Simulation summary

With r2SCAN, we obtain for HfSnGe2O8 (Cmmm) a reciprocal of the direction-averaged inverse hole effective mass of 1.561 mₑ.
Calculations on Sn2S3Se (Cm) with LDA (remark: doubtful) yield a reciprocal of the direction-averaged inverse hole effective mass of 0.564 mₑ.